Computed values

Q: What does r²SCAN give for KOH (space group P2_1/c)?
A: The principal EFG component Vzz at the K site is -1.51 ×10²¹ V/m², the K-site field-gradient asymmetry parameter is 0.69, the magnitude of the K quadrupole coupling constant is 2.21 MHz, the highest-frequency K NQR line is 1.19 MHz, the principal EFG component Vzz at the O site is 12.1 ×10²¹ V/m² and the O-site field-gradient asymmetry parameter is 0.05.

Task: estimate the r2SCAN+rVV10 result for Fr2BeSe2 (space group C2/m).
Answer: distance to the convex hull 0.0 meV atom⁻¹, density 5.17 g/cm3 and ΔEf with SOC -1.158 eV per atom